Simulation summary

reaction Ir(EtCp)(cod)* → Ir(cyclo[C(CHCH3)CHCHCHCH])(cod)* + H* on Ir(111) precovered with 0.6 (EtCp) per nm², 1.61 nm² cell, cod: 1,5-cyclooctadiene; rev-vdW-DF2 (remark: this method missed its lab check on clean surfaces' barriers; any barrier to entering the layer is left out); ETS − E(gas-phase reactant): -0.49 eV
one H substituting for O in amorphous InGaZnO4, q = 0, H–Zn = 1.72 Å, H–In = 1.99 Å, nearest O at 2.60 Å from H; r2SCAN (remark: a learned potential made the glass); Bader atomic charge of H: -0.43 e
otherwise H-covered Si(110), reaction SiH3Cl(g) → SiH2Cl* + H* (dissociative adsorption) at two bonded surface atoms (bare Si and bare Si), 1.25 nm² cell; transition-state theory on r2SCAN+rVV10 (remark: this method missed its lab check on barriers); log10 of the gas-surface reaction rate in s⁻¹ per free site at a reactant gas pressure of 1 Torr and 400 °C: 2.9; log10 of the gas-surface reaction rate in s⁻¹ per free site at a reactant gas pressure of 1 Torr and 600 °C: 2.6; log10 of the gas-surface reaction rate in s⁻¹ per free site at a reactant gas pressure of 1 Torr and 800 °C: 2.5; log10 of the gas-surface reaction rate in s⁻¹ per free site at a reactant gas pressure of 1 Torr and 1000 °C: 2.4; log10 of the surface reaction rate constant in s⁻¹, starting from the adsorbed state, at 400 °C: 10.9; log10 of the surface reaction rate constant in s⁻¹, starting from the adsorbed state, at 600 °C: 11.1
pristine Ru(0001), reaction HfCl4 → HfCl4* (between the inhibitors) at a full inhibitor layer of ethanol (bound by EtOH → C2H5O* + ½ H2; 5.7 per nm²), in-plane cell area 1.57 nm², pressure of the gas 10 Pa; transition-state theory on optB88-vdW//r2SCAN+rVV10 (remark: not checked against measurements; from a constrained structure, not a true saddle; the inhibitors move aside, over an unknown barrier; the top may be a constrained point on the way into the layer; with estimated vibrations); activation energy of the reaction from the adsorbed state, from the local Arrhenius slope at 250 °C: 0.14 eV; decadic logarithm of the rate coefficient in s⁻¹ for reaction out of the adsorbed state at 250 °C: 10.7; log10(k_rev/s⁻¹) at 250 °C: -2.2; log10 of the reaction probability per impingement at T = 250 °C: -3.8
zincblende gallium arsenide (F-43m), V_{Ga}, charge -2, spin 1/2, about C3v symmetry, nucleus: As with 3 Ga at 2.45 to 2.46 Å, with the most spin; HSE06 (remark: sensitive to the k-mesh); N↑ − N↓ in the atom's Voronoi cell: 0.526 electrons; s-projected spin magnetization within the atom's PAW sphere: 0.021 electrons; atomic p spin population ρp (PAW sphere): 0.262 electrons; d contribution to the site's PAW-sphere spin magnetisation: -0.001 electrons
a free-standing (110) film of 6 cation layers cut from tetragonal (P42/nmc) Hf0.5Zr0.5O2, indexed on a 3.6 × 3.6 × 5.2 Å cell, Hf and Zr in alternate planes, with 2 × (O replaced by 2 F) on each face per 26 Å² cell; one-shot HSE06 on r2SCAN+rVV10 orbitals and geometries (remark: not checked against measurements; it may have no barrier to the lower form; only metastable); surface energy per unit area (mean of both faces, relative to the crystal and free HF and H2O at 0 K): -1.36 J/m2; ΔE vs. bulk m-phase (P21/c) and free HF and H2O at 0 K: -245.7 meV per cation; E(products) − E(reactants) per O replaced by 2 F when the clean slab reacts with HF and liberates H2O: -2.599 eV; change in ionization potential relative to the bare film (from the bulk VBM, averaged over both surfaces): 0.16 eV
aqueous equilibrium [Au(SO3)(H2O)]⁻ + SO3²⁻ ⇌ [Au(SO3)2]³⁻ + H2O, ligand, in any protonation state: sulfite; ωB97M-V/C-PCM//B3LYP-D4 with no outer waters (remark: the same calculation in ωB97M-V/SMD missed its lab check); binding constant expressed as log10 K at 25 °C: 17.4
InGaZnO4 (space group R3m) doped with 3.1×10²¹ cm⁻³ B on 25% of the In sites, host crystal with unmixed Ga and Zn layers at its undoped r2SCAN lattice constants, regularly spaced neutral dopants on sites with mirror symmetry only, without spin-orbit effects; r2SCAN (remark: not checked against measurements; the host is distorted throughout the cell); number of itinerant carriers in the host bands per dopant: 0.00
O-precovered Rh(111) (9.9 O per nm²) with adsorbed N2, slab area 1.01 × 10⁻¹⁴ cm² per cell; RPBE//rev-vdW-DF2 (remark: the same calculation in rev-vdW-DF2 missed its lab check on clean surfaces; the search may have missed a lower arrangement of the layer; it binds differently on the clean surface); ΔE_ads relative to the clean surface (positive = weaker adsorption): 0.27 eV
aqueous cleavage of the Si-O bond of Si(CH(CH3)2)(OH)2-OSiH3 (a cluster model of a low-k film or a silane's monolayer) by OH⁻, with 3 extra explicit water molecules and 1 M etchant, via an associative route; LC-ωPBE-D3(BJ)/SMD//B3LYP-D4 (remark: this method missed its lab check; the change with temperature is unreliable); base-10 logarithm of the per-bond Eyring rate in s⁻¹ at 80 °C and an etchant concentration of 1 mol L⁻¹: 2.9
amorphous SiO2 surface bearing 4.1 OH groups per nm², reaction [C4H10O3P]* + Mo(CO)6 → [C4H10O3P]Mo(CO)5* + CO at a full inhibitor layer of butylphosphonic acid (bound by BuPO3H2 + OH* → PC4H10O3* + H2O; 3.4 per nm²), less one molecule per cell,, in-plane cell area 1.45 nm², pressure of the gas 10 Pa; transition-state theory on optB88-vdW//r2SCAN+rVV10 (remark: not checked against measurements; an unconfirmed saddle; one patch of a glass that a learned potential made; the separated products may be too high; the slab has a lower form; with estimated vibrations); log10 of the site-normalised net rate (s⁻¹) at 150 °C, parallel reactions not considered: -3.4; log10 of the site-normalised net rate (s⁻¹) at 250 °C, parallel reactions not considered: -1.6; log10 of the site-normalised net rate (s⁻¹) at 350 °C, parallel reactions not considered: -1.4
the gas-phase reaction MoF6 + SiH3NHSiH3 → Mo(N(SiH3)2)F5 + HF, second reactant: a molecular model of an imide bridge; surface modeled: silicon nitride; CCSD(T)//ωB97X-D3(BJ) (remark: not checked against measurements; its basis overbinds saddles with such heavy atoms, so the barrier is probably too low); H(TS) − H(separated reactants) at 298 K on the singlet (S = 0) surface: 73.3 kJ mol⁻¹
amorphous In-Zn oxide (In:Zn = 1:5), Zn atom (bonded to 4 O; 3.45 Å from the defect) at interstitial H (charge -1; as H on metal; nearest metals Zn at 1.6 Å, Zn at 1.9 Å, Zn at 2.4 Å, Zn at 2.4 Å and Zn at 2.9 Å); LAK on r2SCAN geometries (remark: such values missed their lab check; a learned potential made the glass; usually not the lowest form at this charge; the sign means little, as η is near 1); ⁶⁷Zn quadrupole coupling constant (C_Q): 9.9 MHz
the aqueous oxidation of the Si-Si bond of SiH2(OH)-SiH(SiH3)2 (a cluster model of silicon) by peracetic acid, 3 further explicit waters, etchant at 1 mol/L, multistep oxidation; LC-ωPBE-D3(BJ)/SMD//B3LYP-D4 (remark: this method missed its lab check); Gibbs free energy of the reactant complex relative to the separated reactants at 25 °C: 22.2 kJ mol⁻¹; Gibbs energy change from the separated reactants to the first intermediate (adduct) at 25 °C: 76.5 kJ mol⁻¹; second-intermediate free energy referenced to the free reactants (adduct, 25 °C): 32.4 kJ mol⁻¹; Gibbs energy of the third transition state relative to the separated reactants (Si-O forms, Si-Si breaks, O-O breaks and 2 H transfers, 25 °C): 99.8 kJ/mol; free energy of the product complex with respect to the isolated reactants at 25 °C: -487.8 kJ mol⁻¹
NH2(ads) → NH(ads) + H(ads) on Al3Sc(111) with mixed Al/Sc termination; optB88-vdW//rev-vdW-DF2 (remark: not checked against measurements); energy of reaction with all species adsorbed separately: -0.65 eV
an adlayer of atomic Ti on Si-terminated C54-TiSi2(111), 1.36 nm² cell; r2SCAN+rVV10//rev-vdW-DF2 (remark: not checked against measurements); average formation energy per adsorbate with respect to solid Ti, 0.7 adsorbates/nm²: -0.38 eV; average formation energy per adsorbate with respect to solid Ti, 2.9 adsorbates/nm²: -0.36 eV; average formation energy per adsorbate with respect to solid Ti, 17.6 adsorbates/nm²: -0.05 eV
bulk SnO2 (P42/mnm) in which W substitutes for 6.25 mol% of the Sn (dopant density 1.7×10²¹ cm⁻³), neutral dopants on a regular lattice, r2SCAN cell of the dopant-free crystal, SOC off; HSE06 on r2SCAN geometries (remark: not checked against measurements; one dopant per cell can't show mixed charge states; dopant states pin the Fermi level, so the carrier count is an estimate); number of delocalised electrons contributed per dopant: 0.20
the gas-phase reaction GaHF2 → GaHF + F; CCSD(T)//PBE0-D3(BJ) (remark: not checked against measurements); bond-breaking enthalpy at 298 K: 536.4 kJ mol⁻¹
the gas-phase dissociative ionization e⁻ + ZrEtCl2 → ZrCl2 + C2H5⁺ + 2 e⁻; r2SCAN-D4//ωB97X-D3(BJ) (remark: not checked against measurements); thermodynamic energy threshold E_thr at 0 K: 11.13 eV
interfacial Si dangling bond (O₂Si back-bonds) at the Si(001)/SiO2 interface, structural model 2, 0.9 Å into the amorphous SiO2 from interface 1, total charge 0, reaction: Si• + HF → Si-F + H; LC-ωPBE (remark: one path at one site in one model; a route with other bond changes is lower; the released atom ends up bonded, not free; an end point may not be fully relaxed; more than one step, with one saddle converged; not checked against measurements); TS energy referenced to the separated reactants, neutral dangling bond and gas-phase HF: 0.87 eV
a-InGaZnO (In:Ga:Zn = 2:2:1), In atom (with a share of the trapped electrons; neighbours O at 2.15, 2.19, 2.20 and 2.20 Å; nearest metal Ga at 2.57 Å; 2.91 Å from the defect) at interstitial H (charge -1; as a hydroxyl; nearest metals Ga at 2.3 Å, In at 2.7 Å, Ga at 2.9 Å, In at 2.9 Å and Ga at 2.9 Å); r2SCAN (remark: not checked against measurements; a learned potential made the glass; metals trap two of the electrons, and in HSE06 such forms are almost never as stable as charge +1; without the cell's charged background, about 0.2 eV higher per unit of positive charge; with the core hole its sign may differ); initial-state chemical shift of the In 1s binding energy from its mean in the defect-free film: 0.07 eV; In 1s BE shift (initial state only, same atom, defective minus pristine): -0.20 eV
SiMe3(NMe2) adsorbed on amorphous HfO2 with 6.7 OH per nm², non-dissociative adsorption, θ = 0.84 nm⁻²; RPA@PBEsol//r2SCAN+rVV10 (remark: not checked against measurements; one small patch, and a learned potential made the glass); electronic adsorption energy ΔE_ads, exothermic negative: -0.89 eV
dinickel silicide (Pnma), bound F–vacancy pair, with the vacancy on the Si site,, relative to the defect-free crystal, F adjacent to 10 Ni, HF as F source and H2 as by-product, pure Si as reservoir for the removed Si; PBEsol on rescaled r2SCAN geometries (remark: not checked against measurements); solution energy without ZPE correction: 4.30 eV; zero-point-corrected dissolution energy (zero-point term from r²SCAN): 4.21 eV
bare Mo(110) surface, surface Mo atom (bonded to H and 10 Mo; level with the adsorbate-free surface's top heavy atom; one of 2 alike) beside the adsorbed product of the step C5H5* → C5H4* + H* (earlier: Cp is adsorbed alone), adsorption density 0.89 nm⁻²; r2SCAN+rVV10 (remark: the product may have lower forms); Mo–H bond length: 1.92 Å; shortest Mo-Mo bond distance: 2.63 Å; largest bond length d(Mo–Mo): 3.17 Å